Calculated properties

r2SCAN predicts that orthorhombic Al4 Co1 Cu1 Ir2 in C222 has a frequency of the lowest Γ-point optical mode (negative values denote imaginary frequencies) of -549.2 1/cm. r2SCAN gives La2NiZn in Amm2 (remark: without LO-TO splitting) an ω$_{max}$(Γ) of 173 1/cm. r2SCAN gives anatase TiO$_2$ a frequency of the lowest Γ-point optical mode (negative values denote imaginary frequencies) of 137.7 1/cm, an average high-frequency dielectric constant of 6.014, an orientationally averaged refractive index in the long-wavelength limit of 2.452 and a signed birefringence (n$_ε$ − n$_ω$) of -0.090. When TiO2 (I41/amd) is measured, the electronic permittivity is 6.25 (anatase, at 600 nm), the refractive index is 2.5 (anatase, rounded value) and the size of the birefringence is 0.0732 (anatase, at 589 nm, 298 K). PBEsol predicts that tetragonal Co1 Ge2 Hf1 in P4/nmm ((110) biaxial strain, ε = +3%) (remark: without LO-TO splitting) has an ω$_{max}$(Γ) of 305 1/cm.